DFT results

Calculations on Cs2AuAlAs2 (Ibam) with HSE yield a computed least direct gap of 2.00 eV.